First-principles data

trigonal Ge<sub>7</sub>Sn (P3m1, #156), (0001) plane strained biaxially by -1.5%
functional: GGA-PBE
frequency of the lowest Γ-point optical mode (negative values denote imaginary frequencies): 39.53 1/cm

monoclinic ZnHgCd<sub>4</sub>S<sub>6</sub> (Cm, #8)
functional: SevenNet-0 (machine-learned potential)
frequency of the lowest Γ-point optical mode (negative values denote imaginary frequencies): 28.67 1/cm